Calculated properties

Crystal  Space group  Method  Result
PtMo2  I41/amd  r²SCAN  density of states at the Fermi energy including spin-orbit interaction 0.88 per eV per atom
C9H7BrN2O4  P21  r2SCAN+rVV10  per-atom electron population of the occupied N(2p) states 2.8; occupied N 2p band center relative to the valence band maximum -7.26 eV; per-atom electron population of the occupied Br(4p) states 5.0; occupied Br 4p band center relative to the valence band maximum -2.53 eV
Pd8Nb2As  Immm  r²SCAN  450 nm reflectance 55 %; 550 nm reflectance 58 %; 633 nm reflectance 58 %; 650 nm reflectance 57 %
C14H38N8NiO12  P-1  r2SCAN+rVV10  magnetization M 0.03 μB per atom
antiperovskite Rb3AuO  Pm-3m  r2SCAN+rVV10  formation energy -0.74 eV per atom
NOCl  P21/c  r2SCAN+rVV10  average volume per atom 18.3 Å³/atom
CsFePO4·6H2O  Imm2  r2SCAN+U  electron effective mass 0.51 mₑ
C7H12Li2O11S  P-1  r2SCAN+rVV10  hydrostatic bulk modulus 25.9 GPa
Ba3CaAu  Pm-3m  r²SCAN  V_zz at the Ba nucleus -6.77 ×10²¹ V/m²; η of the EFG at Ba 0.00; magnitude of C_Q(Ba) 38.6 MHz; highest nuclear quadrupole resonance frequency of barium 19.3 MHz; V_zz at the Ca nucleus 0.00 ×10²¹ V/m²; V_zz at the Au nucleus 0.00 ×10²¹ V/m²
Pm2TbHoN4  P2/m  r²SCAN  conduction-band density-of-states effective mass 0.42 mₑ; effective conduction band density of states (300 K) 6.9e+18 cm⁻³; spacing of the two lowest CBs 0.01 eV; effective mass (holes) 0.48 mₑ; m*_DOS,h 1.0 mₑ; VB effective density of states at 300 K 2.5e+19 cm⁻³
Sn2CaSr  Pmc21  r²SCAN  magnitude of C_Q(Ca) 1.07 MHz; highest nuclear quadrupole resonance frequency of calcium 0.227 MHz
Cd2CuRb3Cl9  C2/m  r2SCAN+U+rVV10  formation energy -1.61 eV per atom